Simulation summary

Task: estimate the r2SCAN result for YScCO (P63mc).
Answer: electron effective mass 0.83 m0

Q: What does r2SCAN+rVV10 give for CsRbOsO4 (I-4, No. 82)?
A: The electron effective mass is 3.31 m0.

Q: What does rSCAN give for tetragonal PtS (-1.5% (001) biaxial strain)?
A: The electron effective mass is 1.08 m0.

Task: estimate the HSE06+D3(BJ) result for C10H12O8 (P-1, No. 2) (at a pressure of 1.5 GPa) (remark: doubtful).
Answer: electron effective mass 4.98 m0

Q: What does rev-vdW-DF2 give for Tl2SnF2Cl4 (C2/m, No. 12) (+2% (001) biaxial strain)?
A: The electron effective mass is 0.86 m0.

Task: estimate the rev-vdW-DF2 result for HfS3 (P21/m, No. 11) (+1.5% [100] uniaxial strain).
Answer: electron effective mass 0.63 m0

Task: estimate the LDA result for SeOI2 (P21/m) (on the lattice of SOI2).
Answer: electron effective mass 0.31 m0

Q: What does r2SCAN+D3(BJ) give for C18H15NO2 (P21) (remark: doubtful: the cell isn't fully relaxed)?
A: The electron effective mass is 2.46 m0.

Task: estimate the vdW-DF-cx result for ScPb2TaO6 (P4/mmm, No. 123) (at a pressure of 16 GPa) (remark: doubtful).
Answer: electron effective mass 0.41 m0

Q: What does PBEsol+D3(BJ) give for La2AgAuO4 (P-1, No. 2)?
A: The electron effective mass is 0.63 m0.

Q: What does r2SCAN+D3(BJ) give for GeF4 (C2/c, No. 15) (+3% biaxial strain parallel to (010), zero out-of-plane strain)?
A: The electron effective mass is 0.73 m0.

In experiments on Ar (Fm-3m), the electron mass is 0.45 m_e (solid, from Wannier series of CH3I impurity, impurity exciton spectra).
Q: What does LDA give for fcc Ar?
A: The electron effective mass is 0.50 m0.